## Al$_{2}$In$_{2}$PAsSb$_{2}$ in Amm2, no. 38
r2SCAN meta-GGA results
D$_{calc}$: 4.694 g/cm3
mean nearest-neighbour distance: 2.550 Å
lattice constant a: 4.320 Å
lattice parameter b: 8.517 Å
lattice parameter c: 12.17 Å
average bond length from Al to its 4 closest atoms: 2.564 Å